Relaxed structures from a DFT study of an ordered alloy with Se on 1 of 16 Cu sites in Cu (Fm-3m); neutral Cu15Se cell of symmetry Im-3m, in tension along [110]

They can include metastable forms, forms that only their symmetry keeps from distorting, and reference structures, such as a clean host or a free molecule. Many lattices were held, and may come from another functional.

The crystal with its guest (Cu15Se), relaxed in r2SCAN with the lattice free:
{"group": "Im-3m", "cell": {"a": 7.247}, "sites": [["Cu", "6b", 0, 0, 0.5], ["Cu", "24h", 0, 0.2555, 0.2555], ["Se", "2a", 0, 0, 0]]}

The crystal with its guest (Cu15Se), relaxed in r2SCAN with its tensile strain held at 1% and its other strains free:
{"group": "Fmmm", "cell": {"a": 7.184, "b": 10.262, "c": 10.352}, "sites": [["Cu", "4b", 0, 0, 0.5], ["Cu", "8c", 0, 0.25, 0.25], ["Cu", "8h", 0, 0.2445, 0.5], ["Cu", "8i", 0, 0, 0.2557], ["Cu", "32p", 0.2446, 0.1277, 0.372], ["Se", "4a", 0, 0, 0]]}

The crystal with its guest (Cu15Se), relaxed in r2SCAN with its tensile strain held at 2.5% and its other strains free:
{"group": "Fmmm", "cell": {"a": 7.092, "b": 10.285, "c": 10.505}, "sites": [["Cu", "4b", 0, 0, 0.5], ["Cu", "8c", 0, 0.25, 0.25], ["Cu", "8h", 0, 0.2446, 0.5], ["Cu", "8i", 0, 0, 0.256], ["Cu", "32p", 0.2447, 0.1277, 0.3717], ["Se", "4a", 0, 0, 0]]}

The crystal with its guest (Cu15Se), relaxed in r2SCAN with its tensile strain held at 5% and its other strains free:
{"group": "Fmmm", "cell": {"a": 6.922, "b": 10.332, "c": 10.762}, "sites": [["Cu", "4b", 0, 0, 0.5], ["Cu", "8c", 0, 0.25, 0.25], ["Cu", "8h", 0, 0.2447, 0.5], ["Cu", "8i", 0, 0, 0.256], ["Cu", "32p", 0.2448, 0.1276, 0.3713], ["Se", "4a", 0, 0, 0]]}

The crystal with its guest (Cu15Se), relaxed in r2SCAN with its tensile strain held at 7.5% and its other strains free:
{"group": "Fmmm", "cell": {"a": 6.742, "b": 10.393, "c": 11.018}, "sites": [["Cu", "4b", 0, 0, 0.5], ["Cu", "8c", 0, 0.25, 0.25], ["Cu", "8h", 0, 0.245, 0.5], ["Cu", "8i", 0, 0, 0.2554], ["Cu", "32p", 0.2445, 0.1275, 0.371], ["Se", "4a", 0, 0, 0]]}

The crystal with its guest (Cu15Se), relaxed in r2SCAN with its tensile strain held at 10% and its other strains free:
{"group": "Fmmm", "cell": {"a": 6.547, "b": 10.466, "c": 11.274}, "sites": [["Cu", "4b", 0, 0, 0.5], ["Cu", "8c", 0, 0.25, 0.25], ["Cu", "8h", 0, 0.2454, 0.5], ["Cu", "8i", 0, 0, 0.2543], ["Cu", "32p", 0.2439, 0.1274, 0.3709], ["Se", "4a", 0, 0, 0]]}

The crystal with its guest (Cu15Se), relaxed in r2SCAN with its tensile strain held at 6.25% and its other strains free:
{"group": "Fmmm", "cell": {"a": 6.834, "b": 10.361, "c": 10.89}, "sites": [["Cu", "4b", 0, 0, 0.5], ["Cu", "8c", 0, 0.25, 0.25], ["Cu", "8h", 0, 0.2449, 0.5], ["Cu", "8i", 0, 0, 0.2557], ["Cu", "32p", 0.2447, 0.1275, 0.3712], ["Se", "4a", 0, 0, 0]]}

The crystal with its guest (Cu15Se), relaxed in r2SCAN with its tensile strain held at 8.75% and its other strains free:
{"group": "Fmmm", "cell": {"a": 6.647, "b": 10.427, "c": 11.146}, "sites": [["Cu", "4b", 0, 0, 0.5], ["Cu", "8c", 0, 0.25, 0.25], ["Cu", "8h", 0, 0.2452, 0.5], ["Cu", "8i", 0, 0, 0.255], ["Cu", "32p", 0.2443, 0.1275, 0.3709], ["Se", "4a", 0, 0, 0]]}

The crystal with its guest (Cu15Se), relaxed in r2SCAN with its tensile strain held at 9.38% and its other strains free:
{"group": "Fmmm", "cell": {"a": 6.596, "b": 10.447, "c": 11.211}, "sites": [["Cu", "4b", 0, 0, 0.5], ["Cu", "8c", 0, 0.25, 0.25], ["Cu", "8h", 0, 0.2453, 0.5], ["Cu", "8i", 0, 0, 0.2546], ["Cu", "32p", 0.2441, 0.1274, 0.3709], ["Se", "4a", 0, 0, 0]]}

The crystal with its guest (Cu15Se), relaxed in r2SCAN with its tensile strain held at 8.16% and its other strains free:
{"group": "Fmmm", "cell": {"a": 6.693, "b": 10.409, "c": 11.086}, "sites": [["Cu", "4b", 0, 0, 0.5], ["Cu", "8c", 0, 0.25, 0.25], ["Cu", "8h", 0, 0.2451, 0.5], ["Cu", "8i", 0, 0, 0.2551], ["Cu", "32p", 0.2444, 0.1275, 0.3709], ["Se", "4a", 0, 0, 0]]}

The crystal with its guest (Cu15Se), relaxed in PBEsol with the lattice free:
{"group": "Im-3m", "cell": {"a": 7.216}, "sites": [["Cu", "6b", 0, 0, 0.5], ["Cu", "24h", 0, 0.2548, 0.2548], ["Se", "2a", 0, 0, 0]]}

The crystal with its guest (Cu15Se), relaxed in PBEsol with its tensile strain held at 1% and its other strains free:
{"group": "Fmmm", "cell": {"a": 7.157, "b": 10.217, "c": 10.308}, "sites": [["Cu", "4a", 0, 0, 0], ["Cu", "8c", 0, 0.25, 0.25], ["Cu", "8h", 0, 0.2452, 0], ["Cu", "8i", 0, 0, 0.245], ["Cu", "32p", 0.2453, 0.1274, 0.1276], ["Se", "4b", 0, 0, 0.5]]}

The crystal with its guest (Cu15Se), relaxed in PBEsol with its tensile strain held at 2.5% and its other strains free:
{"group": "Fmmm", "cell": {"a": 7.062, "b": 10.238, "c": 10.461}, "sites": [["Cu", "4a", 0, 0, 0], ["Cu", "8c", 0, 0.25, 0.25], ["Cu", "8h", 0, 0.2453, 0], ["Cu", "8i", 0, 0, 0.2448], ["Cu", "32p", 0.2455, 0.1273, 0.1278], ["Se", "4b", 0, 0, 0.5]]}

The crystal with its guest (Cu15Se), relaxed in PBEsol with its tensile strain held at 5% and its other strains free:
{"group": "Fmmm", "cell": {"a": 6.898, "b": 10.28, "c": 10.716}, "sites": [["Cu", "4a", 0, 0, 0], ["Cu", "8c", 0, 0.25, 0.25], ["Cu", "8h", 0, 0.2454, 0], ["Cu", "8i", 0, 0, 0.2449], ["Cu", "32p", 0.2455, 0.1272, 0.1282], ["Se", "4b", 0, 0, 0.5]]}

The crystal with its guest (Cu15Se), relaxed in PBEsol with its tensile strain held at 10% and its other strains free:
{"group": "Fmmm", "cell": {"a": 6.527, "b": 10.408, "c": 11.226}, "sites": [["Cu", "4a", 0, 0, 0], ["Cu", "8c", 0, 0.25, 0.25], ["Cu", "8h", 0, 0.2459, 0], ["Cu", "8i", 0, 0, 0.2461], ["Cu", "32p", 0.2449, 0.1271, 0.1286], ["Se", "4b", 0, 0, 0.5]]}

The crystal with its guest (Cu15Se), relaxed in PBEsol with its tensile strain held at 6.25% and its other strains free:
{"group": "Fmmm", "cell": {"a": 6.811, "b": 10.306, "c": 10.843}, "sites": [["Cu", "4a", 0, 0, 0], ["Cu", "8c", 0, 0.25, 0.25], ["Cu", "8h", 0, 0.2455, 0], ["Cu", "8i", 0, 0, 0.245], ["Cu", "32p", 0.2454, 0.1272, 0.1284], ["Se", "4b", 0, 0, 0.5]]}

The crystal with its guest (Cu15Se), relaxed in PBEsol with its tensile strain held at 8.75% and its other strains free:
{"group": "Fmmm", "cell": {"a": 6.626, "b": 10.371, "c": 11.099}, "sites": [["Cu", "4a", 0, 0, 0], ["Cu", "8c", 0, 0.25, 0.25], ["Cu", "8h", 0, 0.2457, 0], ["Cu", "8i", 0, 0, 0.2457], ["Cu", "32p", 0.2452, 0.1271, 0.1286], ["Se", "4b", 0, 0, 0.5]]}

The crystal with its guest (Cu15Se), relaxed in PBEsol with its tensile strain held at 7.5% and its other strains free:
{"group": "Fmmm", "cell": {"a": 6.719, "b": 10.337, "c": 10.971}, "sites": [["Cu", "4a", 0, 0, 0], ["Cu", "8c", 0, 0.25, 0.25], ["Cu", "8h", 0, 0.2456, 0], ["Cu", "8i", 0, 0, 0.2453], ["Cu", "32p", 0.2453, 0.1272, 0.1285], ["Se", "4b", 0, 0, 0.5]]}

The crystal with its guest (Cu15Se), relaxed in RPBE with the lattice free:
{"group": "Im-3m", "cell": {"a": 7.443}, "sites": [["Cu", "6b", 0, 0, 0.5], ["Cu", "24h", 0, 0.2553, 0.2553], ["Se", "2a", 0, 0, 0]]}

The crystal with its guest (Cu15Se), relaxed in RPBE with its tensile strain held at 1% and its other strains free:
{"group": "Fmmm", "cell": {"a": 7.382, "b": 10.539, "c": 10.632}, "sites": [["Cu", "4b", 0, 0, 0.5], ["Cu", "8c", 0, 0.25, 0.25], ["Cu", "8h", 0, 0.2447, 0.5], ["Cu", "8i", 0, 0, 0.2555], ["Cu", "32p", 0.2448, 0.1276, 0.3721], ["Se", "4a", 0, 0, 0]]}

The crystal with its guest (Cu15Se), relaxed in RPBE with its tensile strain held at 2.5% and its other strains free:
{"group": "Fmmm", "cell": {"a": 7.29, "b": 10.557, "c": 10.79}, "sites": [["Cu", "4b", 0, 0, 0.5], ["Cu", "8c", 0, 0.25, 0.25], ["Cu", "8h", 0, 0.2447, 0.5], ["Cu", "8i", 0, 0, 0.2558], ["Cu", "32p", 0.245, 0.1276, 0.3718], ["Se", "4a", 0, 0, 0]]}

The crystal with its guest (Cu15Se), relaxed in RPBE with its tensile strain held at 5% and its other strains free:
{"group": "Fmmm", "cell": {"a": 7.124, "b": 10.597, "c": 11.053}, "sites": [["Cu", "4b", 0, 0, 0.5], ["Cu", "8c", 0, 0.25, 0.25], ["Cu", "8h", 0, 0.2448, 0.5], ["Cu", "8i", 0, 0, 0.2558], ["Cu", "32p", 0.2452, 0.1275, 0.3714], ["Se", "4a", 0, 0, 0]]}

The crystal with its guest (Cu15Se), relaxed in RPBE with its tensile strain held at 10% and its other strains free:
{"group": "Fmmm", "cell": {"a": 6.752, "b": 10.721, "c": 11.579}, "sites": [["Cu", "4b", 0, 0, 0.5], ["Cu", "8c", 0, 0.25, 0.25], ["Cu", "8h", 0, 0.2453, 0.5], ["Cu", "8i", 0, 0, 0.2544], ["Cu", "32p", 0.2446, 0.1274, 0.371], ["Se", "4a", 0, 0, 0]]}

The crystal with its guest (Cu15Se), relaxed in RPBE with its tensile strain held at 6.25% and its other strains free:
{"group": "Fmmm", "cell": {"a": 7.037, "b": 10.623, "c": 11.185}, "sites": [["Cu", "4b", 0, 0, 0.5], ["Cu", "8c", 0, 0.25, 0.25], ["Cu", "8h", 0, 0.2449, 0.5], ["Cu", "8i", 0, 0, 0.2556], ["Cu", "32p", 0.2451, 0.1274, 0.3713], ["Se", "4a", 0, 0, 0]]}

The crystal with its guest (Cu15Se), relaxed in RPBE with its tensile strain held at 7.5% and its other strains free:
{"group": "Fmmm", "cell": {"a": 6.945, "b": 10.651, "c": 11.316}, "sites": [["Cu", "4b", 0, 0, 0.5], ["Cu", "8c", 0, 0.25, 0.25], ["Cu", "8h", 0, 0.2451, 0.5], ["Cu", "8i", 0, 0, 0.2551], ["Cu", "32p", 0.2448, 0.1274, 0.3711], ["Se", "4a", 0, 0, 0]]}

The crystal with its guest (Cu15Se), relaxed in RPBE with its tensile strain held at 8.13% and its other strains free:
{"group": "Fmmm", "cell": {"a": 6.894, "b": 10.667, "c": 11.383}, "sites": [["Cu", "4b", 0, 0, 0.5], ["Cu", "8c", 0, 0.25, 0.25], ["Cu", "8h", 0, 0.2451, 0.5], ["Cu", "8i", 0, 0, 0.2552], ["Cu", "32p", 0.245, 0.1274, 0.3711], ["Se", "4a", 0, 0, 0]]}
